At the rev-vdW-DF2 level, CH3Cl/Cu(111), clean surface (adsorbed without dissociation, 1.14/nm²) shows a shortest bond from adsorbate Cl to surface Cu of 2.62 Å.